| formula | symmetry | functional | remark | result |
|---|---|---|---|---|
| Co5Si3 | P63/mcm | r2SCAN meta-GGA | - | absorption of a small sphere in water (400 to 700 nm) 15 μm²/μm³; absorption of a small sphere in water (700 to 1350 nm) 5.9 μm²/μm³ |
| SnLa<sub>4</sub>Ge | P2<sub>1</sub>/m | r2SCAN meta-GGA | - | nearest neighbours (La–Ge) 3.02 Å; nearest neighbours (La–La) 3.15 Å; nearest neighbours (La–Sn) 3.31 Å |
| KTeO2Br | P21/m | r2SCAN shifted to the HSE06 gap | - | refractive index at long wavelengths 1.93; electronic permittivity 3.73; refractive index at 589 nm 2.00; birefringence at long wavelengths 0.195; birefringence at 589 nm 0.235; Abbe number 17 |
| CoMgF<sub>5</sub> | Immm | r2SCAN+U shifted to the HSE06 gap | - | onset of direct absorption at 1 per μm 4.48 eV; calculated onset above band gap 0.10 eV; onset of direct absorption at 10 per μm 5.22 eV; direct absorption at 589 nm 0.00 per μm; efficiency of an ideal solar cell 0.5 μm thick by direct absorption 0.0 % |
| C<sub>11</sub>H<sub>11</sub>N<sub>3</sub>O | P-1 | r2SCAN+rVV10 | - | nearest neighbours (H–N) 1.02 Å; nearest neighbours (C–H) 1.08 Å; nearest neighbours (C–O) 1.24 Å; nearest neighbours (C–N) 1.33 Å; nearest neighbours (N–N) 1.35 Å; nearest neighbours (C–C) 1.38 Å |
| Pd<sub>2</sub>Ni | I4/mmm | r2SCAN meta-GGA | - | log moment slope with log volume 0.31; hydrostatic bulk modulus 187 GPa |
| AgHg3SbO6 | R-3c | r2SCAN meta-GGA | - | nearest neighbours (Sb–O) 2.00 Å; nearest neighbours (Hg–O) 2.03 Å; nearest neighbours (Ag–O) 2.55 Å |
| TmDyNa<sub>2</sub>S<sub>4</sub> | P2/m | r2SCAN meta-GGA | 4f levels left out | energy above hull 1 meV/atom; density 4.72 g/cm³ |
| C<sub>14</sub>H<sub>22</sub>CoN<sub>4</sub>O<sub>12</sub> | P-1 | r2SCAN+rVV10 | - | mean spins with what they induce (Co) 3 μB |
| C13H15FN2O3 | P-1 | r2SCAN+rVV10 | - | distance to the next valence band 0.11 eV |
| Pt<sub>2</sub>ScGe | Cmcm | r2SCAN meta-GGA | - | elastic constant (C11) 212 GPa; elastic constant (C12) 158 GPa; elastic constant (C13) 127 GPa; elastic constant (C22) 202 GPa; elastic constant (C23) 110 GPa; elastic constant (C33) 357 GPa |
| C3H6ClN3O4 | Cmc21 | GW (G₀W₀@r2SCAN) | - | calculated least direct gap 6.22 eV; quasiparticle weight at valence top 0.80; quasiparticle weight at conduction bottom 0.80 |